First-principles data

Task: estimate the r2SCAN+SOC result for Bi substituting for Mg in MgPb2SnS4 (P-1) (1 in 4) (remark: doubtful).
Answer: substitution energy 3.02 eV

Q: What does optB88-vdW give for the (001) surface of BaAgI3 (C2/m) (5.1 Å film)?
A: The electron affinity is 3.06 eV.

Q: What does RS-DDH give for a neutral Sn interstitial in CaSn2S5 (Pmmn) (32-atom cell)?
A: The computed widest gap near the Fermi level is 0.836 eV and the computed gap between filled and empty levels is 0.836 eV.

Q: What does r2SCAN+SOC give for RuPtP (#216)?
A: The volume is 14.4 Å³/atom.

Q: What does DFT (PBEsol) give for LaY<sub>5</sub>Sb<sub>6</sub> (#12)?
A: The bulk modulus is 64 GPa.

Q: What does hybrid DFT (HSE06) give for a neutral Ta vacancy in VTaO4 (I41md) (36-atom cell) (remark: doubtful)?
A: The computed widest gap near the Fermi level is 1.967 eV.

Task: estimate the DFT (LDA) result for an Al substitutional on Ga (AlGa) (site 1 of 6) in InGa<sub>6</sub>P<sub>7</sub> (#160) (1 in 18) (remark: doubtful: it includes the strain energy of another functional's geometry).
Answer: substitution energy -0.45 eV

Q: What does hybrid DFT (HSE06) give for In<sub>3</sub>Ga<sub>3</sub>PAs<sub>5</sub> (#8)?
A: The computed widest gap near the Fermi level is 0.819 eV and the computed gap between filled and empty levels is 0.819 eV.